First-principles data

r²SCAN+rVV10 run on gallium suboxide in P6₃mc finished: density of states N(E) averaged over approximately EF ± 0.2 eV = 0.121 states/eV per atom
WC+SOC run on Ti₂Rh in I4/mmm, -3% axial strain in the [001] direction finished: density of states N(E) averaged over approximately EF ± 0.2 eV = 0.540 states/eV per atom, average band velocity magnitude at EF = 3.721 10⁵ m/s
PBEsol run on Ga₃AlN₃As in Pm, (001) plane strained biaxially by -2.4% finished: density of states N(E) averaged over approximately EF ± 0.2 eV = 0.089 states/eV per atom, strain energy = 12.79 meV/atom, avg. in-plane stress (+ = tension) = -6.114 GPa
LDA run on HgHf₂Ti in P4/mmm finished: density of states N(E) averaged over approximately EF ± 0.2 eV = 0.865 states/eV per atom, average band velocity magnitude at EF = 2.957 10⁵ m/s
r²SCAN run on SrNi₂Al₃ in P6/mmm finished: density of states N(E) averaged over approximately EF ± 0.2 eV = 0.775 states/eV per atom
optB86b-vdW run on MgScCu in P6̄2m finished: density of states N(E) averaged over approximately EF ± 0.2 eV = 0.957 states/eV per atom
HSE06 run on LuGa₂Ge₂ in I4/mmm finished: density of states N(E) averaged over approximately EF ± 0.2 eV = 0.335 states/eV per atom
r²SCAN run on titanium monosulfide in P6̄m2, +1.5% shear deformation between [11̄00] and [0001] finished: density of states N(E) averaged over approximately EF ± 0.2 eV = 0.163 states/eV per atom, average band velocity magnitude at EF = 2.411 10⁵ m/s, strain energy = 1.502 meV/atom, shear component of the stress tensor = 2.161 GPa
PBEsol run on epsilon-tantalum nitride in P6̄2m, (0001) plane strained biaxially by +0.8% finished: density of states N(E) averaged over approximately EF ± 0.2 eV = 0.099 states/eV per atom, strain energy = 3.134 meV/atom, avg. in-plane stress (+ = tension) = 5.539 GPa
r²SCAN+SOC run on Zr2InN in P63/mmc, +1.5% biaxial strain in the (0001) plane finished: density of states N(E) averaged over approximately EF ± 0.2 eV = 0.423 states/eV per atom, strain energy = 5.960 meV/atom, avg. in-plane stress (+ = tension) = 3.577 GPa
HSE06 run on D022 tantalum trialuminide, (100) plane strained biaxially by -1% finished: density of states N(E) averaged over approximately EF ± 0.2 eV = 0.103 states/eV per atom, strain energy = 3.024 meV/atom, avg. in-plane stress (+ = tension) = -3.179 GPa
LAK run on AuInGe in F4̄3m finished: density of states N(E) averaged over approximately EF ± 0.2 eV = 0.296 states/eV per atom, average band velocity magnitude at EF = 10.04 10⁵ m/s